1. half-Heusler PtTiGe (1 0 0) surface in No. 216, outermost layer a half-occupied layer of Pt, subsurface TiGe: r²SCAN tensile surface stress averaged over directions 2.4 N/m
2. antiperovskite La3InN in Pm-3m, (111) surface, ending in half a plane of N over La3In: r²SCAN+rVV10 tensile surface stress averaged over directions 0.6 N/m